Simulation summary

- tetragonal moly disilicide, point defect Ga(Mo): PBEsol (remark: not checked against measurements) lowest principal elastic dipole moment (positive sign: defect expands the lattice) -0.7 eV, median of the three elastic dipole tensor eigenvalues (positive when the crystal tends to expand) 10.1 eV, highest principal component of the elastic dipole tensor, P_max (positive for expansion of the host) 10.1 eV
- FE KNbO3 (tetragonal, P4mm, (001) orientation) contacted on both sides by TiN(001) electrodes shorted together, 17 cation planes thick, ending in NbO2, rock-salt TiN strained to fit the film, abrupt single-domain model: r²SCAN+rVV10 (remark: not checked against measurements; the electrode is strained by up to 6.0%) out-of-plane lattice strain in the center of the film relative to bulk under the same in-plane strain -0.4 %
- O at the Σ9 (111)/(-1-15)[1-10] asymmetric tilt grain boundary in fcc Cu, interstitial, 3.01 solute atoms per nm²: LAK + Landauer transport (remark: the same calculation in r2SCAN missed its lab check on pure metals' clean boundaries; a lower structure may exist; may not be converged) impurity-induced excess boundary resistance (resistance × area) 0.367 fΩ m², RA product 0.513 fΩ m², R̄ (incident from (111) grain) 36.1 %, R̄ (incident from (-1-15) grain) 36.9 %, Landauer conductance per unit area 0.7118 ×10¹⁵ S/m²
- AlH(CH3)Cl* dissociation into AlHCl* and CH3* on the Al/Ni-terminated NiAl(110) surface: r²SCAN+rVV10//rev-vdW-DF2 (remark: this method puts whole depositions too far uphill) reaction energy with each species adsorbed separately 0.51 eV